Computed values

When tetragonal Ag2Ga2Y [I4/mmm, No. 139] is calculated with r²SCAN, the mean density of states in a window of roughly ±0.2 eV centred on E_F is 0.475 states/eV per atom.